Simulation summary

transition-state theory on rev-vdW-DF2//r²SCAN+rVV10 predicts that the etch step CCl4(g) → CCl3 (on 2 Ga) + Cl (on 1 Ga), where the CCl3 is held only through its Cl, with no bond from its C to the surface (CCl4 breaking its C-Cl bond) on bare (10-10)-oriented GaN substrate (0.99 nm² surface cell) (remark: not checked against measurements; a structure isn't fully relaxed; the path was followed in a higher electronic state) has a common logarithm of the rate in s⁻¹ per empty site for crossing the barrier from the gas at 1 Torr and 250 °C of 4.4, a common logarithm of the rate in s⁻¹ per empty site for crossing the barrier from the gas at 1 Torr and 600 °C of 3.5, a log10(k/s⁻¹) for barrier crossing from the adsorbed state at 25 °C of 6.2, a log10(k/s⁻¹) for barrier crossing from the adsorbed state at 250 °C of 9.0 and a log10(k/s⁻¹) for barrier crossing from the adsorbed state at 600 °C of 10.5.
optB88-vdW//rev-vdW-DF2 gives I loss from SiH2I2* to give SiH2I* and I* on the Si-terminated (111) facet of NiSi2 already carrying 15.6 Si adatoms per nm² (surface cell area 1.15 nm²) (remark: the same calculation in rev-vdW-DF2 missed its lab check on clean surfaces' barriers) an activation barrier relative to the adsorbed reactant of 0.41 eV, a transition-state energy relative to the gas-phase reactant of -0.18 eV and a transition-state destabilization relative to the clean surface, both energies referenced to the gas (positive = less stable) of 0.21 eV.